Task: estimate the r2SCAN meta-GGA result for strontium metasilicate(010) surface in Pna2_1, #33 (t_film = 11.3 Å).
Answer: conduction band minimum below the vacuum level 1.1 eV

Q: What does DFT (PBEsol) give for a slab cut parallel to the (0001) plane of Li2NiO2 (ca. 10 Å thick)?
A: The unit-cell edge length a is 3.102 Å, the average nearest-neighbor distance is 1.933 Å and the z_max − z_min of the atomic positions is 8.395 Å.

Q: What does HSE06 hybrid DFT give for BaBiS2F(101) surface in P4/nmm, #129 (t_film = 11.8 Å)?
A: The average nearest-neighbor distance is 2.538 Å, the distance between the top and bottom atomic planes of the slab is 10.89 Å and the minimum atomic pair distance r_min is 2.420 Å.

Q: What does r2SCAN meta-GGA give for ordered Hg0.5Zn0.5Se(100) surface in Pna2_1, #33 (t_film = 3.6 Å)?
A: The conduction band minimum below the vacuum level is 4.0 eV.